Simulation summary

| Compound | Case | Functional | Remark | Bond cleavage energy at 0 K [eV] |
|---|---|---|---|---|
| reaction WCl5(NH2)(g) → WCl4(NH2)(g) + Cl(g) | - | CCSD(T)//ωB97X-D3(BJ) | not checked against measurements; some of this molecule's thresholds have a large triples correction | 1.93 |
| gas-phase dissociation AlMe2(CH2tBu) → AlMe(CH2tBu) + CH3 | - | CCSD(T)//ωB97X-D3(BJ) | not checked against measurements | 3.52 |
| gas-phase dissociation V(NtBu)I3 → VI3 + NtBu | - | ωB97M-V//ωB97X-D3(BJ) | not checked against measurements; the double hybrid and the other functionals disagree | 3.63 |
| gas-phase dissociation Hf(OMe)4(NMe3) → Hf(OMe)3(NMe3) + OCH3 | - | B2GP-PLYP-D3(BJ)//ωB97X-D3(BJ) | not checked against measurements | 5.25 |
| the gas-phase dissociation MgCp(NHtBu) → MgCp + NHtBu | - | r2SCAN-D4//ωB97X-D3(BJ) | not checked against measurements | 3.06 |
| bond scission in a free YCl2(NiPr2) molecule to form YCl2 and NiPr2 | - | B2GP-PLYP-D3(BJ)//ωB97X-D3(BJ) | not checked against measurements | 3.99 |
| gas-phase dissociation Hf(NMe2)3(OSiH3) → Hf(NMe2)2(OSiH3) + NMe2 | - | B2GP-PLYP-D3(BJ)//ωB97X-D3(BJ) | not checked against measurements | 4.19 |
| gas-phase dissociation Mo(CO)5(py) → Mo(CO)4(py) + CO | py: pyridine | ωB97M-V//ωB97X-D3(BJ) | not checked against measurements | 1.47 |
| gas-phase dissociation TiPh(OMe)3 → TiPh(OMe)2 + OCH3 | - | ωB97M-V//ωB97X-D3(BJ) | not checked against measurements | 4.12 |
| gas-phase dissociation Sc(OH)(OiPr)2 → Sc(OiPr)2 + OH | - | r2SCAN-D4//ωB97X-D3(BJ) | not checked against measurements | 5.25 |
| gas-phase dissociation Ti(NHMe)(NMe2)3 → Ti(NMe2)3 + NHMe | - | PBE0-D3(BJ)//ωB97X-D3(BJ) | not checked against measurements | 3.45 |
| gas-phase dissociation Pt(CO)3(NMe3) → Pt(CO)2(NMe3) + CO | - | ωB97M-V//ωB97X-D3(BJ) | not checked against measurements | 0.69 |